Calculated properties

We ran r2SCAN on BaSiF₆ (barium fluosilicate) (space group R3̄m) and found that its number of electrons in occupied 5p states per Ba atom is 6.0, its occupied Ba 5p band centre relative to the VBM is -8.67 eV, its number of electrons in occupied 3p states per Si atom is 0.6, its occupied Si 3p band centre relative to the VBM is -4.26 eV, its number of electrons in occupied 2p states per F atom is 5.7 and its occupied F 2p band centre relative to the VBM is -2.14 eV. We ran r2SCAN on PtAg₆Au (space group P4/mmm) and found that its shear elastic modulus is 37.8 GPa, its elastic modulus is 103 GPa, its Poisson's ratio σ is 0.36, its mass density is 12.7 g/cm³, its bulk modulus −V(∂P/∂V) is 125 GPa and its universal anisotropy index A^U is 1.1. We ran r²SCAN+U+rVV10 on Na2TlMnI6 (space group R3) and found that its saturation magnetic polarisation J_s is 0.13 T and its DOS spin polarization at E_F is -13 %. We ran r²SCAN+rVV10 on Fr₃Sb₂Cl₉ (space group P3̄m1) and found that its ΔE(VB1–VB2) is 1.90 eV. When MgGa (space group P4/mmm) is calculated with r2SCAN, the number of electrons in occupied 4s states per Ga atom is 1.5, the mean energy of the filled gallium 4s states measured from the Fermi level is -6.04 eV, the number of electrons in occupied 4p states per Ga atom is 2.8 and the mean energy of the filled gallium 4p states measured from the Fermi level is -3.10 eV. When La₂Ir₂Al₃ (space group C2/m) is calculated with r2SCAN, the bulk resistivity times mean free path along the axis where the product is largest is 30.3 ×10⁻¹⁶ Ω m². When Ba₂Pt₆ZnSi (space group R3̄m) is calculated with r2SCAN, the Drude plasma frequency is 2.78 eV, the v_F,rms is 5.75 ×10⁵ m/s, the figure of merit ρ_0λ is 39.1 ×10⁻¹⁶ Ω m², the min. plasma freq. is 1.15 eV, the highest plasma frequency ω_p in any direction is 3.30 eV and the resistivity × MFP along the best axis is 28.4 ×10⁻¹⁶ Ω m². When NaBa₃MoO₆ (space group C2/c) is calculated with r²SCAN+U, the zz component of the Na electric-field-gradient tensor in its principal axis system is -1.77 ×10²¹ V/m², the η_Q(Na) is 0.27, the magnitude of e²qQ/h at the Na site is 4.44 MHz, the highest ν_NQR(Na) is 2.25 MHz, the zz component of the Mo electric-field-gradient tensor in its principal axis system is 6.00 ×10²¹ V/m² and the η_Q(Mo) is 0.15. We ran r²SCAN+U on Cu₃GaV₄O₁₄ (space group P1) and found that its bulk modulus K is 64 GPa. When Ta₂PdAl₃ (space group P6₃/mmc) is calculated with r2SCAN, the mean Bader effective charge Q_B of Ta is 0.37 e and the mean Bader effective charge Q_B of Pd is -3.01 e. We ran r2SCAN on AgCuF₄ (space group C2/c) and found that its elastic stiffness constant C11 is 121 GPa, its elastic stiffness constant C12 is 45.7 GPa, its elastic stiffness constant C13 is 57.5 GPa, its elastic stiffness constant C22 is 80.8 GPa, its elastic stiffness constant C23 is 44.7 GPa and its elastic stiffness constant C33 is 68.5 GPa. When NiRuZnAl (space group F4̄3m) is calculated with r2SCAN, the ε_1 at 633 nm is -0.12 and the imaginary part of the dielectric constant at a wavelength of 633 nm is 18. We ran r2SCAN on Rb₂ZnPd₂O₆ (space group C2/m) and found that its m_e* is 1.90 m_e. We ran r2SCAN on Tm₃Mg₂Al₂ (space group Cmmm) and found that its Drude plasma frequency is 3.40 eV, its v_F,rms is 3.89 ×10⁵ m/s, its figure of merit ρ_0λ is 18.8 ×10⁻¹⁶ Ω m², its min. plasma freq. is 2.61 eV, its highest plasma frequency ω_p in any direction is 4.10 eV and its resistivity × MFP along the best axis is 14.0 ×10⁻¹⁶ Ω m². When GdBrF2 (space group R-3m) is calculated with r²SCAN+rVV10, the saturation magnetic polarisation J_s is 1.13 T. We ran r2SCAN on AuSb (space group Cm) and found that its theoretical band gap with SOC is 0.00 eV.